Simulation summary

DD-PBE0 predicts that an O vacancy holding one H in amorphous InGaZnO4 (mean over sites) (remark: a learned potential made the glass; not checked against measurements) has a reaction energy per H of filling the vacancy from H2 gas (negative if favourable) (charge 0 when empty and +1 when filled, Fermi level at the conduction band minimum) of -0.14 eV and a reaction energy per H of filling the vacancy from H2 gas (negative if favourable) (charge +2 when empty and +1 when filled, Fermi level at the conduction band minimum) of -0.91 eV. HSE06 gives an O vacancy with two H inside, in non-crystalline In2O3 (mean over sites) (remark: a learned potential made the glass; not checked against measurements) a reaction energy per H of filling the vacancy from H2 gas (negative if favourable) (charge 0 when empty and 0 when filled, Fermi level at the conduction band minimum) of 0.49 eV and a reaction energy per H of filling the vacancy from H2 gas (negative if favourable) (charge +2 when empty and 0 when filled, Fermi level at the conduction band minimum) of 1.01 eV.